Within optB86b-vdW, a 4-layer stack of BN in Ab Bc Cb Bc stacking (stacking notation starts at the bottom, capitals mark anions) (remark: not checked against measurements; this method probably binds layers somewhat too strongly) is found to have an interlayer binding energy per van der Waals gap of 25.21 meV/Å^2.